First-principles data

Compound, System, Method, Remark, Result
β-Si3N4(0001) functionalized with 6.0 NH2 and 6.0 NH per square nanometer, "reaction N-H* + Si3H8 → N-SiH2(SiH3)* + SiH4 (first ligand exchange), 1.50 nm² surface cell", r²SCAN+rVV10, -, new Si-N bond length in the product 1.71 Å
"(10-10) surface of AlN, otherwise clean", "reaction SiH2Cl2(g) + NH2* → NH(SiH2Cl)* + HCl(g) (exchange with a surface group; the two bonds swap partners) at a surface Al atom, a neighbouring N is H-terminated, 1.23 nm² supercell", r²SCAN+rVV10, the reference surface relaxed to a lower form; the surface rearranged as it relaxed, new Si-N bond length in the product 1.67 Å
clean (10-10) face of InN, "reaction SiH2Cl2(g) → SiH2Cl* + Cl* (dissociative adsorption; SiH2Cl goes to the N atom and Cl to the In atom) at two bonded surface atoms (bare In and bare N), surface cell area 1.61 nm²", r²SCAN+rVV10, -, length of the newly formed Si-N bond in the product 1.71 Å; length of the newly formed Cl-In bond in the product 2.51 Å